DFT (r2SCAN) predicts that a neutral La vacancy defect (Vac_La) (site 2 of 3) in monoclinic SrMg6La5 (C2/m) (24-atom cell) has a mean outward NN displacement Δr around the defect of -0.487 Å and a largest displacement of a host atom of 0.533 Å. DFT-PBEsol gives tetragonal V3C2 (P4/mbm) an incompressibility of 309 GPa.